Simulation summary

- orthorhombic Mg₃Mn₂O₈ (space group Cmce, #64): r²SCAN+U (remark: without LO-TO splitting) highest zone-center phonon frequency 868 cm⁻¹